First-principles data

Task: estimate the r²SCAN result for intermetallic LaPdCuAl (space group No. 160).
Answer: states at the Fermi level 0.64 per eV per atom